Simulation summary

We ran PET-OMAD-S (machine-learned potential) on TiAgAl₅ intermetallic (P4/mmm, no. 123) (remark: doubtful: it relaxed to a cell whose proportions differ from the given one's by over 8%) and found that its compression modulus is 96 GPa.
When GaBP₂ (Cm, no. 8) is calculated with LDA, the compression modulus is 121 GPa.
When ZrIrCoAl intermetallic (F-43m, no. 216) is calculated with r²SCAN, the compression modulus is 188 GPa.
We ran PET-OMat-S (machine-learned potential) on titanium molybdenum copper germanide (TiMoCu₂Ge₄) (P4mm, no. 99) and found that its compression modulus is 123 GPa.